| formula | space group | system | functional | defect's formation energy in mid-gap, under the growth that favours it [eV] |
|---|---|---|---|---|
| RbCuTe | P63/mmc | interstitial H | the study of a defect (r2SCAN, against HSE06's band edges, with one trapped carrier's self-interaction removed) | 1.32 |
| Ag2GeS3 | Cc, No. 9 | Ag-site vacancy | the study of a defect (r2SCAN+rVV10, against HSE06's band edges) | 0.26 |
| Be2C | Fm-3m | B on C's site | the study of a defect (r2SCAN, against HSE06's band edges) | 0.67 |
| Cu2AlBS4 | I-4, No. 82 | P-on-S substitution | the study of a defect (r2SCAN, against HSE06's band edges) | 1.20 |